* δ-AuSn (10-10) surface [P6_3/mmc], 15.0 Å thick layer: DFT (LDA) density of electronic states g(E) within roughly 0.2 eV on either side of the Fermi level 0.425 states/eV per atom
* monoclinic Hf1 Mo1 O5 (010) surface [Cm], 3.8 Å thick layer: DFT-PBEsol E_vac − E_CBM 4.30 eV
* trigonal Pb1 S1 Se1 Sn1 (11-20) surface [P3m1], 8.1 Å thick layer: DFT-PBEsol (remark: doubtful: the cells may differ in a second way, such as a distortion that only some of them made, so their differences needn't come from the stated change) VBM depth below vacuum 4.49 eV
* rhombohedral ordered Zr0.5Ti0.5N (11-20) surface [R-3m], 6.2 Å thick layer: DFT-PBEsol E_vac − EF 2.96 eV
* orthorhombic Pd3 Pt2 (001) surface [Immm], 7.0 Å thick layer: DFT-PBE surface formation energy 1.57 J m-2
* orthorhombic Ni1 Si1 (010) surface [Pmmn], 6.5 Å thick layer: DFT-PBE density of electronic states g(E) within roughly 0.2 eV on either side of the Fermi level 0.344 states/eV per atom
* zinc-blende SiGe [F-43m], (110) surface, 9.8 Å film, hydrogen-capped: DFT (LDA) excess energy per unit surface area vs. the bulk and free H2 molecules 0.061 J m-2
* Li3AlGa2S6 [C2], sheet, 3 layers: DFT (LDA) VBM depth below vacuum 6.79 eV
* monoclinic Mg1 O3 Si1 [C2/m]: SevenNet-l3i5 (machine-learned potential) lowest zone-center optical phonon frequency (negative if imaginary) 142.1 cm⁻¹
* orthorhombic O2 Si1 [Ima2], N substitutional on O (site 3 of 3), N doping level: 12.5%: r²SCAN+D4 calculated maximum gap around the Fermi energy 3.879 eV, calculated energy of the lowest unoccupied state relative to the highest occupied state 1.652 eV [lab value: undoped O2 Si1 (quartz, P3121): band gap 9.0 eV (approximate)]
* rhombohedral Li3 S3 Sb1 [R-3]: LAK (remark: doubtful: it includes the strain energy of another functional's geometry) enthalpy of formation -1.05 eV/atom
* orthorhombic ordered Ga0.2Al0.8P [Imm2], neutral P vacancy defect (next to 3 Al and 1 Ga), 30-site supercell: WC (remark: doubtful: the moment doesn't fit the electron count, so bands are partly filled on this k-mesh) total spin magnetic moment of the cell 0.889 μB, largest single-site spin moment (m_max) 0.078 μB